Computed values

| crystal | space group | theory | energy of formation [eV per atom] |
|---|---|---|---|
| Ge3O4(AsO4) | P-4, #81 | DFT-r2SCAN | -1.45 |
| YbZrSb | P4/nmm, #129 | DFT-r2SCAN | -0.92 |